Computed values

Formula, Space group, experiment, Functional, Result
C4 Cs1 In2, Pmma, -, r2SCAN+rVV10, atomic volume 22.4 Å3/atom
K1 N2 Nb1, I-42d, -, B3LYP, formation enthalpy -1.00 eV/atom
D022 TaPt3, -, -, r2SCAN+rVV10, magnetization M 0.00 μB per atom
Heusler Co2FeIn, Fm-3m, -, DFT (r2SCAN), formation enthalpy 0.04 eV/atom
Ge2 Ir1 La1, Cmcm, -, DFT (r2SCAN), mass density 9.48 g/cm³; energy relative to the most stable decomposition products -24 meV per atom; cohesive energy of the solid 5.60 eV/atom; D(EF) 0.45 per eV per atom
TiB2O5, Pnna, -, r2SCAN+rVV10, magnetization M 0.00 μB per atom
Be2Os(CN)6, Immm, -, DFT (r2SCAN), atomic volume 18.8 Å3/atom
Sr(ClO2)2, C2/m, -, hybrid DFT (HSE06), calculated bandgap 4.46 eV
lithium hexafluorohafnate (Li2HfF6), P-31m, -, DFT (r2SCAN), r2SCAN Boltzmann-transport lattice thermal conductivity κl along the best-conducting direction at 300 K 3.79 W/(m·K); r2SCAN BTE mean free path Λ50 at 50% thermal conductivity accumulation at 300 K 9.1 nm; r2SCAN-BTE orientationally averaged lattice thermal conductivity at 300 K in the isotopically pure limit 3.32 W/(m·K); four-phonon scattering fraction for heat-carrying modes at 300 K from the Boltzmann transport equation with r2SCAN 10 %
gallium germanium telluride (GaGeTe), P-3m1, "GaGeTe (rhombohedral, R-3m): density 5.3 g/cm³ (directly measured, below X-ray density)", r2SCAN+rVV10, mass density 5.41 g/cm³; energy relative to the most stable decomposition products 0 meV per atom; cohesive energy of the solid 3.48 eV/atom
Ni16 P6 Ru4 Zr3, R3m, -, DFT (r2SCAN), atomic volume 12.3 Å3/atom
Au2 Ba1 O8 S2, Ccce, -, r2SCAN+rVV10, mass density 6.16 g/cm³; cohesive energy of the solid 4.48 eV/atom